Calculated properties

| crystal | symmetry | case | theory | remark | result |
|---|---|---|---|---|---|
| amorphous InGaZnO4 of low density (5.53 g/cm³) | - | O atom (bonded to 1 In, 1 Ga and 1 Zn at 1.84 to 2.09 Å), defect-free, quenched sample 7 | r2SCAN with semicore states | such values missed their lab check; a learned potential made the glass | ¹⁷O NMR quadrupolar coupling parameter C_Q 3.88 MHz |
| silica | P3<sub>1</sub>21, #152 | α-quartz form, balanced biaxial tensile strain parallel to (11-20), with Poisson relaxation along the normal | DFT (r2SCAN) | - | strain energy E<sub>s</sub> at biaxial strain ε = 0.8% 0.5 meV atom⁻¹; strain energy E<sub>s</sub> at biaxial strain ε = 2% 3.3 meV atom⁻¹; strain energy E<sub>s</sub> at biaxial strain ε = 4% 13.3 meV atom⁻¹; strain energy E<sub>s</sub> at biaxial strain ε = 4.5% 17.0 meV atom⁻¹; strain energy E<sub>s</sub> at biaxial strain ε = 5% 21.1 meV atom⁻¹; strain energy E<sub>s</sub> at biaxial strain ε = 6% 31.4 meV atom⁻¹ |